titanyl sulfate [C2/c] by r2SCAN meta-GGA -> lattice thermal conductivity along a at 300 K by the Boltzmann equation in r2SCAN 2.79 W/(m K), lattice thermal conductivity along b at 300 K by the Boltzmann equation in r2SCAN 2.01 W/(m K), lattice thermal conductivity along c at 300 K by the Boltzmann equation in r2SCAN 2.92 W/(m K), free path beyond which half of the heat is carried at 300 K by the Boltzmann equation in r2SCAN 6.2 nm, mean lattice thermal conductivity with one isotope of each element at 300 K by the Boltzmann equation in r2SCAN 2.58 W/(m K), share of the heat-carrying phonons' scattering that is by four-phonon collisions at 300 K by the Boltzmann equation in r2SCAN 23.8 %
calcium stannate [Pnma] by r2SCAN meta-GGA -> lattice thermal conductivity along a at 300 K by the Boltzmann equation in r2SCAN 6.59 W/(m K), lattice thermal conductivity along b at 300 K by the Boltzmann equation in r2SCAN 7.02 W/(m K), lattice thermal conductivity along c at 300 K by the Boltzmann equation in r2SCAN 6.90 W/(m K), free path beyond which half of the heat is carried at 300 K by the Boltzmann equation in r2SCAN 33.4 nm, mean lattice thermal conductivity with one isotope of each element at 300 K by the Boltzmann equation in r2SCAN 6.90 W/(m K), share of the heat-carrying phonons' scattering that is by four-phonon collisions at 300 K by the Boltzmann equation in r2SCAN 13.1 %; vs expt.: thermal conductivity 0.0302 W/(cm K) (317.9 K, specimen density 5.08 g/cm3, 0.57% water absorption, second run), thermal conductivity 0.0333 W/(cm K), or 3.33 W/(m K) (338.6 K, specimen density 5.08 g/cm3, 0.57% water absorption)